compound, space group, case, theory, result, experiment
δ′-NbN, P63/mmc, at 8 GPa, PW91, density of states within about 0.2 eV of the Fermi level 0.193 states/eV per atom; mean Fermi velocity 4.862 10⁵ m/s, -
hexagonal HfB2, -, -, PBEsol, density of states within about 0.2 eV of the Fermi level 0.100 states/eV per atom; shear modulus (Hill average) 254.0 GPa; Young's modulus (Hill average) 575.9 GPa; elastic constant C11 620.5 GPa; elastic constant C12 70.27 GPa; elastic constant C13 128.4 GPa, "shear modulus 236 GPa (hexagonal, average shear modulus), Young's modulus 480 GPa (hexagonal)"
B2 ScPt, Pm-3m, -, PBE, density of states within about 0.2 eV of the Fermi level 0.589 states/eV per atom; mean Fermi velocity 7.585 10⁵ m/s, -
fluorite-type AuGa2, -, -, vdW-DF-C09, density of states within about 0.2 eV of the Fermi level 0.316 states/eV per atom; mean Fermi velocity 11.57 10⁵ m/s, -